Within WC, Se replacing F in potassium tetrafluorobromate(III) (KBrF4) in I4/mcm (1 in 16) is found to have a net spin moment of the cell of 1 μB and a largest spin moment on one atom of 0.730 μB.
Within GGA-PBEsol, a neutral C interstitial defect in Sc2VPt9 in P4/mmm (24-atom cell) (remark: doubtful) is found to have a net spin moment of the cell of 0.897 μB.
H replacing O (site 1 of 6) in Y4Zr3O12 in P-1 (1 in 24) was studied in r2SCAN+D3(BJ), where its net spin moment of the cell equals 1 μB and its largest spin moment on one atom equals 0.199 μB.
A neutral missing Li atom (site 3 of 5) in Li8TeSe3O16 in P2 (28-atom cell) was studied in mBJ, where its net spin moment of the cell equals 1 μB.
Within GGA-PBEsol, a neutral H interstitial defect in CaInAlF6 in P312 (27-atom cell) is found to have a net spin moment of the cell of 1 μB and a largest spin moment on one atom of 0.223 μB.
Within GGA-PBEsol, Cd2Al7GeAs8S2 in Cm (far pair) (remark: doubtful) is found to have a net spin moment of the cell of 0.099 μB.
Bi replacing Cr in Fr2CrSe2 in Ibam (1 in 6) was studied in HISS, where its net spin moment of the cell equals 21 μB and its largest spin moment on one atom equals 3.934 μB.
Within GGA-PBEsol, F replacing O (4-fold site) in KCrS2O8 in P-3 (1 in 24) is found to have a net spin moment of the cell of 10 μB and a largest spin moment on one atom of 2.731 μB.
Within HLE16, a neutral K self-interstitial in KMnSbCl6 in P312 (27-atom cell) is found to have a net spin moment of the cell of 14 μB and a largest spin moment on one atom of 4.649 μB.
Vanadium replacing W (site 3 of 4) in Cr3W4CN6 in P3m1 (8.33% V) was studied in HSE06 (remark: doubtful: the cells may be in different spin or electronic states, so their differences needn't come from the stated change), where its net spin moment of the cell equals 20.09 μB.
Cl replacing S (site 1 of 2) in InPS2Se2 in P1 (1 in 12) was studied in r²SCAN, where its net spin moment of the cell equals 1 μB and its largest spin moment on one atom equals 0.240 μB.
Within r2SCAN+D3(BJ), a neutral Zr vacancy (next to 6 S) in Zr3S4Se2 in P-3m1 (36-atom cell) (remark: doubtful: the moment doesn't fit the electron count, so bands are partly filled on this k-mesh) is found to have a net spin moment of the cell of 2.998 μB and a largest spin moment on one atom of 0.442 μB.
Within r²SCAN, a neutral missing Al atom (site 2 of 5) in GaAl5P2As4 in P3m1 (48-atom cell) (remark: doubtful: the moment doesn't fit the electron count, so bands are partly filled on this k-mesh) is found to have a net spin moment of the cell of 1.222 μB and a largest spin moment on one atom of 0.317 μB.
Within HSEsol, Zn replacing vanadium in MgV2O4 in I41/amd (1 in 8) is found to have a net spin moment of the cell of 1 μB and a largest spin moment on one atom of 1.832 μB.
Within r²SCAN, Be substituting for Ge (site 2 of 2) in Ge3N4 in P31c (1 in 12) is found to have a net spin moment of the cell of 2 μB.
H replacing O in antiperovskite Ba3SnO (1 in 8) was studied in GAM (remark: doubtful), where its net spin moment of the cell equals 0.003 μB and its largest spin moment on one atom equals 0.000 μB.
O replacing F (site 2 of 5) in CsBC2F8 in P21/m (1 in 16) was studied in GGA-PBEsol, where its net spin moment of the cell equals 1 μB and its largest spin moment on one atom equals 0.290 μB.
Within r²SCAN, Co replacing Ge in stannite CZGS in I-42m (1 in 4) (remark: doubtful: the moment doesn't fit the electron count, so bands are partly filled on this k-mesh) is found to have a net spin moment of the cell of 2.111 μB and a largest spin moment on one atom of 2.119 μB.
Within LDA, Cu replacing Zn (site 1 of 3) in Cd2HgZn3S6 in P3m1 (1 in 12) (remark: doubtful) is found to have a net spin moment of the cell of 0.470 μB and a largest spin moment on one atom of 0.136 μB.
Within GAM, neutral Ge on the P site in Fr2GeP2 in Ibam (30-atom cell) is found to have a net spin moment of the cell of 1.001 μB and a largest spin moment on one atom of 0.264 μB.
Within r²SCAN, Se replacing Ru in B20 RuGe (1 in 16) is found to have a net spin moment of the cell of 2 μB and a largest spin moment on one atom of 0.275 μB.
Within HSE06, neutral Co on the Ni site in nickel cobalt oxide (NiCo2O4) in I41/amd (28-atom cell) is found to have a net spin moment of the cell of 9 μB and a largest spin moment on one atom of 2.633 μB.
Within WC, Sb replacing Cd (site 1 of 3) in ordered Mg0.4Cd0.6Te in Cm (1 in 9) is found to have a net spin moment of the cell of 1 μB and a largest spin moment on one atom of 0.259 μB.
Within GGA-PBEsol, Se replacing P (site 5 of 7) in Ga2Al5P7 in R3m (1 in 21) (remark: doubtful) is found to have a net spin moment of the cell of 0.291 μB and a largest spin moment on one atom of 0.007 μB.